{"formula": "monoclinic AgAu₆", "sg": "No. 12", "xc": "EAM (force field)", "remark": "without LO-TO splitting", "top optical phonon [cm⁻¹]": 142}
{"formula": "monoclinic ordered SnS₀.₅Se₁.₅", "sg": "No. 11", "case": "2D form, layer count 3", "xc": "rev-vdW-DF2", "remark": "doubtful", "mean electron mass [electron masses]": 0.49}
{"formula": "LiAgTa2O6", "sg": "R32", "xc": "LDA", "remark": "doubtful: the cell and its end members may not have kept one structure", "energy of mixing from AgTaO3 and LiTaO3 in the R-3c structure [meV/atom]": 18.50}
{"formula": "rhombohedral Bi₂SnZn", "sg": "No. 160", "case": "(112̄0) face, d_slab = 4.6 Å", "xc": "PBEsol", "ionization potential [eV]": 4.43}
{"formula": "cubic ordered Sn₀.₂₅Si₀.₇₅C", "sg": "No. 215", "case": "v(Si) (q = 0), 32-atom supercell", "xc": "GFN1-xTB (tight binding)", "calculated widest gap near the Fermi level [eV]": 2.059, "calculated gap between filled and empty levels [eV]": 0.000}
{"formula": "clausthalite (PbSe)", "case": "(001) face, d_slab = 6.1 Å", "experiment": "bulk PbSe (rocksalt, Fm-3m): smallest direct gap = 0.29 eV (300 K)", "xc": "PBE", "calculated smallest direct gap [eV]": 1.228}
{"formula": "monoclinic SnCu₂S₃", "sg": "No. 9", "case": "(010) face, d_slab = 17.2 Å", "xc": "HSE06", "calculated smallest direct gap [eV]": 0.879}
{"formula": "monoclinic ordered BeCd₀.₅Zn₀.₅Se₂", "sg": "No. 8", "xc": "PBEsol", "mean electron mass [electron masses]": 0.16}
{"formula": "CaAu5", "sg": "F-43m", "case": "neutral Ca vacancy, 24-atom cell", "xc": "r²SCAN", "density of states within about 0.4 eV of the Fermi level [states/eV per atom]": 0.219}
{"formula": "tetragonal CdSnMg₂Se₄", "sg": "No. 123", "case": "Ga(Cd), 1 out of 4", "xc": "LDA", "remark": "doubtful: it includes the strain energy of another functional's geometry", "substitution energy [eV]": 0.24}
{"formula": "orthorhombic ordered Mg₀.₃₇₅Zn₀.₆₂₅Te", "sg": "No. 25", "case": "v(Mg) (q = 0) (site 2 of 2), 32-atom supercell", "xc": "PBEsol", "mean outward shift of the defect site's first shell of neighbours [Å]": -0.311, "largest shift of a host atom [Å]": 0.366}
{"formula": "monoclinic ordered Sn₁.₅GeSi₀.₅N₄", "sg": "No. 6", "xc": "PW91", "calculated widest gap near the Fermi level [eV]": 1.085, "calculated gap between filled and empty levels [eV]": 1.085}
{"formula": "GePtS₂Se₂", "case": "I(Se) in a sheet, 1 out of 12", "xc": "PBE", "remark": "doubtful", "work function [eV]": 4.73}
{"formula": "monoclinic Zn₂MgO₃", "sg": "No. 4", "case": "N(O) (next to 4 Zn), 1 out of 12", "xc": "PBE", "lattice constant a [Å]": 3.287, "lattice constant b [Å]": 5.253, "lattice constant c [Å]": 8.715, "mean distance from the doped site to its 4 nearest neighbours [Å]": 1.970, "change in volume per atom [%]": -0.055}
{"formula": "cubic Al₂Pd", "sg": "No. 225", "case": "(311) face, d_slab = 3.6 Å", "xc": "LDA", "remark": "doubtful: it includes the strain energy of another functional's geometry", "surface energy [J/m²]": 1.76}
{"formula": "orthorhombic ordered Ga₀.₇₅Al₀.₂₅Sb", "sg": "No. 25", "case": "v(Al) (q = 0), 32-atom supercell, referenced to the pure elements", "xc": "PET-OMat-S+D3(BJ) (machine-learned potential)", "defect formation energy [eV]": 1.81}
{"formula": "triclinic ordered SnSi₁.₅Ge₁.₅C", "sg": "No. 1", "case": "Ga(Sn) (site 1 of 2), 1 out of 6", "xc": "r2SCAN+SOC", "remark": "doubtful: it includes the strain energy of another functional's geometry", "substitution energy [eV]": -0.73}
{"formula": "monoclinic ordered In₀.₇₅Ga₀.₂₅Te₀.₂₅Se₀.₇₅", "sg": "No. 8", "xc": "LDA", "remark": "doubtful: the gap is so narrow that the bands may be crossed or inverted", "calculated band gap [eV]": 0.11}
{"formula": "NaCl-type YAs", "case": "(001) face, d_slab = 11.5 Å", "xc": "PBEsol", "work function [eV]": 4.05}
{"formula": "HfTaC2", "sg": "R-3m", "xc": "PBE", "density of states within about 0.2 eV of the Fermi level [states/eV per atom]": 0.272, "mean Fermi velocity [10⁵ m/s]": 7.582}
{"formula": "rutile GeO₂", "case": "(101) face, d_slab = 9.7 Å", "xc": "r²SCAN", "electron affinity [eV]": 5.14}
{"formula": "trigonal ordered W₀.₅Mo₀.₅S₀.₅Te₁.₅", "sg": "No. 156", "case": "v(S) (q = 0), 24-atom supercell, referenced to the pure elements", "xc": "r2SCAN+rVV10", "defect formation energy [eV]": 4.18}
{"formula": "tetragonal PdCoFe₂", "sg": "No. 123", "xc": "PBE", "net moment [μB per atom]": 1.94}
{"formula": "Mg2ZnO3", "sg": "P-6m2", "case": "Au substituting for Mg (site 3 of 3), 1 in 16", "xc": "r²SCAN", "lattice constant a [Å]": 3.502, "lattice constant c [Å]": 12.79, "mean distance from the doped site to its 5 nearest neighbours [Å]": 2.284, "change in volume per atom [%]": 1.619}
{"formula": "rutile-type RuO₂", "case": "v(Ru) (q = 0), 24-atom supercell", "xc": "LDA", "density of states within about 0.4 eV of the Fermi level [states/eV per atom]": 0.529}
{"formula": "CsCl-type AlFe", "case": "(110) face, d_slab = 8.2 Å", "xc": "PBEsol", "net moment [μB per atom]": 0.72}
{"formula": "γ-Ge3N4", "sg": "Fd-3m", "xc": "revPBE", "calculated band gap [eV]": 2.34}
{"formula": "triclinic ordered Sn₀.₀₆₂₅Ge₀.₃₁₂₅Si₀.₆₂₅", "sg": "No. 1", "xc": "PBEsol", "remark": "doubtful", "mean electron mass [electron masses]": 0.26}
{"formula": "brookite TiO₂", "sg": "No. 61", "case": "(010) face, d_slab = 13.8 Å", "experiment": "TiO2 (brookite, Pbca): mean surface energy = 1 J/m² (calorimetry)", "xc": "PBE+U", "remark": "doubtful: it includes the strain energy of another functional's geometry", "surface energy [J/m²]": 1.22}
{"formula": "hexagonal Al₃Mg₂La", "sg": "No. 191", "case": "Zn(Mg), 1 out of 12", "xc": "PET-OMat-S (machine-learned potential)", "substitution energy [eV]": -0.34}
{"formula": "cubic MgO", "sg": "No. 216", "case": "Li(Mg), 1 out of 16", "xc": "PBE", "net spin moment of the cell [μB]": 0.999, "largest spin moment on one atom [μB]": 0.148}
{"formula": "orthorhombic FeSb₂", "sg": "No. 58", "case": "(001) face, d_slab = 6.2 Å", "xc": "PBEsol", "remark": "doubtful", "surface energy [J/m²]": 1.29}